Computed values

At the PBEsol level, 4H-CdTe shows a lowest zone-center optical phonon frequency (negative if imaginary) of 23.66 cm-1.